Simulation summary

| compound | symmetry | case | functional | surface energy [J/m2] |
|---|---|---|---|---|
| intermetallic CoAl2(110) surface | Fd-3m | without spin polarization | r²SCAN | 1.99 |